DFT results

Calculations on orthorhombic Mn2Fe5Si8O24 [No. 58] with r²SCAN+U yield a net magnetic moment μ of 0.10 μ_B/atom.